r²SCAN+rVV10 predicts that K3YBi2Te6 (C2/m, monoclinic) has a theoretical minimum vertical band gap in the presence of SOC of 1.48 eV.
r²SCAN gives ScNiGa5 (P4/mmm) a bulk elastic modulus of 98 GPa.
r²SCAN+U+rVV10 gives Cu2AlBr6 (C2/m, monoclinic) a hull distance of 49 meV per atom and a mass per unit volume of 4.14 g/cm³.
r²SCAN gives Mn3Si2Se6 (P-31c, trigonal) an elastic stiffness constant C11 of 105 GPa, an elastic stiffness constant C12 of 32.9 GPa, an elastic stiffness constant C13 of 22.1 GPa, an elastic stiffness constant C33 of 67.2 GPa, an elastic stiffness constant C44 of 21.1 GPa and an elastic stiffness constant C15 of 2.8 GPa.
r²SCAN+rVV10 predicts that Cs2ReI5Br (I4mm) has a formation energy from the elements of -0.95 eV atom⁻¹.
r²SCAN gives ScTi3 (P63/mmc, hexagonal) a scandium 3d occupation number per atom of 2.0, a mean energy of the filled scandium 3d states measured from the Fermi level of -1.21 eV, a titanium 3d occupation number per atom of 2.9 and a mean energy of the filled titanium 3d states measured from the Fermi level of -1.09 eV.
r²SCAN predicts that Sr3Rh2Sn4 (C2/m) has an unscreened Drude ħω_p of 2.79 eV, a smallest eigenvalue of the unscreened plasma frequency tensor of 2.10 eV, a lowest plasmon energy of 11.77 eV, a solar absorptance of an opaque sample of 50 %, a visible light transmittance of a 10 nm film of 34 % and a width of the hyperbolic frequency range of 0.00 eV.
r²SCAN gives Ti2InN MAX phase a density of states at the Fermi energy of 0.56 per eV per atom.